Computed values

[r2SCAN meta-GGA] SnInCu8Y2 (P-4m2, tetragonal): magnetization M = 0.00 μB per atom
[r2SCAN meta-GGA] Rb2Nb7O18 (P-3m1): formation enthalpy = -2.85 eV per atom
[r2SCAN meta-GGA] Ta2Te2O11 (C2/c, monoclinic), neutral V(O), O-rich: ΔE_f = 2.34 eV
[r2SCAN+rVV10] ZnCd3Te4 (I-42m, tetragonal): mean atomic volume = 32.8 Å^3/atom
[r2SCAN meta-GGA] Ir2Rh2Mn3 (107) surface (I4/mmm, tetragonal), slab: large: DFT-r2SCAN adsorption energy of atomic nitrogen = -0.18 eV, DFT-r2SCAN adsorption energy of atomic oxygen = -0.48 eV, r2SCAN adsorption energy of N relative to that of O = 0.30 eV
[r2SCAN meta-GGA] IrRhP (110) surface (Fm-3m, cubic): surface energy per unit area = 1.97 J/m2
[HSE06 hybrid DFT] Sc2GdK3O6 (C2/m, monoclinic): calculated smallest valence-to-conduction band separation at the same k-point = 5.25 eV, calculated band gap with SOC = 5.12 eV
[mBJ] MgLi6Te4 (P42/nmc, tetragonal): calculated offset of the smallest direct gap above E_g from the modified Becke–Johnson (mBJ) potential = 0.00 eV
[r2SCAN meta-GGA] Al2MgLa4O10 (I4/mmm, tetragonal), nonmagnetic calculation: mean atomic volume = 12.1 Å^3/atom
[r2SCAN meta-GGA] MgBeSi2C3 (P63/mmc): mass per unit volume = 3.09 g/cm3, formation energy ΔE_cp relative to the most competing phases = 93 meV/atom, E_coh = 5.52 eV per atom
[DD-r2SCANH] B3ON2F (P21/c): calculated energy gap = 8.39 eV
[r2SCAN+rVV10] Ba2MgSe3 (Pnma): mass per unit volume = 4.84 g/cm3, formation energy ΔE_cp relative to the most competing phases = -9 meV/atom, E_coh = 4.48 eV per atom
[r2SCAN+rVV10] ZrGa2La2SrN6 (Cc, monoclinic): rigidity modulus = 56 GPa, Young's modulus = 140 GPa
[r2SCAN meta-GGA] Hf5Sc2RbN8 (P-3m1, trigonal): mean atomic volume = 12.7 Å^3/atom
[DFT-LDA] Hf2CsTe3Se (P21/m, monoclinic): magnetization M = 0.00 μB per atom
[r2SCAN meta-GGA] MgSO4 (100) surface (I-4, tetragonal): surface energy per unit area = 0.46 J/m2
[an estimate of Ce³⁺'s light (r2SCAN+U ΔSCF and a learned potential's force constants, scaled to measurement)] cubic YHO (F-43m, cubic): estimated Ce³⁺ 5d→4f emission energy = 2.20 eV
[r2SCAN+rVV10] LaCsO2 (0001) surface (R-3m, rhombohedral): IP = 2.21 eV
[r2SCAN+rVV10] AuCs2 (R-3m, rhombohedral): mass per unit volume = 3.97 g/cm3, E_coh = 1.96 eV per atom, DOS at the Fermi level = 0.731 per eV per atom
[r2SCAN+rVV10] BiAc3S3 (Cc, monoclinic), nonmagnetic calculation: mass per unit volume = 7.98 g/cm3, E_coh = 5.45 eV per atom
[r2SCAN meta-GGA] Zr6Sc2N7 (Fm-3m, cubic): formation enthalpy = -1.91 eV per atom
[r2SCAN+rVV10] TcSi7Se8S7F (P1, triclinic): mass per unit volume = 3.26 g/cm3, E_coh = 4.12 eV per atom
[r2SCAN meta-GGA] ZrCuHg (Pnma): magnetization M = 0.00 μB per atom
[HSE06 (on a learned potential's structures, which DFT didn't relax again where its forces were small, with any size correction from that potential's own relaxations, and in HSE06's lattice)] Ga2Mn3O8 (C2/m, monoclinic) (remark: here with no correction for the supercell's size): copper interstitial migration energy along the most favorable pathway (HSE06) = 0.16 eV
[r2SCAN+rVV10] rock-salt BaO (Fm-3m), no spin: formation enthalpy = -2.83 eV per atom; vs experimental value: BaO (NaCl type, Fm-3m): formation enthalpy = -553.5 kJ/mol (298 K)
[r2SCAN meta-GGA] Nb3ScC4 (Cmmm, orthorhombic): magnetization M = 0.00 μB per atom
[r2SCAN meta-GGA] NiCo2Nb2TiSi3 (111) surface (Pnma, orthorhombic), nonmagnetic calculation: surface energy per unit area = 2.70 J/m2
[DFT (PBEsol)] Ir3Sc5 (P63/mcm, hexagonal): rigidity modulus = 31 GPa, Young's modulus = 86 GPa
[r2SCAN meta-GGA] BaSi2O5 (P21/c), (10-2) surface: surface energy per unit area = 0.86 J/m2
[r2SCAN+rVV10] Cd2Sb4SiBr8 (P3m1), (10-13) surface (remark: may be polar): surface energy per unit area = 0.28 J/m2
[DD-RSH-CAM with spin-orbit coupling] SrO3 (Aea2): calculated DD-RSH-CAM minimum direct gap minus fundamental gap = 0.00 eV
[r2SCAN meta-GGA] Cu3Ir (Pnma, orthorhombic): mass per unit volume = 12.87 g/cm3, formation energy ΔE_cp relative to the most competing phases = 32 meV/atom, E_coh = 4.67 eV per atom, DOS at the Fermi level = 0.41 per eV per atom